Task: estimate the r2SCAN meta-GGA result for Mn2Rh3In (Cmmm, no. 65).
Answer: average net Bader charge per Mn atom 0.83 e, average net Bader charge per Rh atom -0.77 e and average net Bader charge per In atom 0.65 e

Q: What does r²SCAN+rVV10 give for C8H6Cd2I4N4 (P21/c, no. 14)?
A: The average net Bader charge per Cd atom is 1.01 e, the average net Bader charge per C atom is 0.29 e, the average net Bader charge per N atom is -0.75 e, the average net Bader charge per H atom is 0.11 e and the average net Bader charge per I atom is -0.51 e.

Q: What does r²SCAN+rVV10 give for Ba3ThSe7 (Imm2, no. 44)?
A: The K/μ is 2.07, the longitudinal sound velocity is 3.55 km s⁻¹, the transverse sound velocity is 1.92 km s⁻¹, the mean sound velocity vm is 2.15 km s⁻¹, the Debye temperature is 202 K and the amorphous limit of the lattice thermal conductivity is 0.41 W m⁻¹ K⁻¹.

Q: What does r²SCAN+rVV10 give for TlPdI2Br6 (P1, no. 1)?
A: The electron effective mass at 8° from the normal to the ab plane is 0.91 m_e, the electron effective mass at 17° from [1−10] is 2.3 m_e and the conduction-band effective mass at 18° to the b direction is 5.5 m_e.